At the r2SCAN meta-GGA level, Ni₂Rh₂Zn₃ (C2/m) shows a nickel 3d density of states at the Fermi energy per eV per nickel atom of 0.97, a rhodium 4d density of states at the Fermi energy per eV per rhodium atom of 0.84 and a zinc 3d density of states at the Fermi energy per eV per zinc atom of 0.016.

At the r2SCAN shifted to the HSE06 gap level, La(CO₃)(OH) (P2₁2₁2₁) shows an index of refraction for a-polarized light (589 nm) of 1.77, a refractive index for 589 nm light polarised parallel to the b-axis of 1.71 and a refractive index along the c axis at 589 nm of 1.75.

At the r2SCAN + SOC level, TaMnFeAl (F4̄3m) shows a spin-only magnetisation of 0.99 T.

At the r2SCAN meta-GGA level, Mg₂Pd₃Al₂ (R3̄m) shows a closest Pd–Al contact distance of 2.47 Å and a closest Mg–Pd contact distance of 2.64 Å.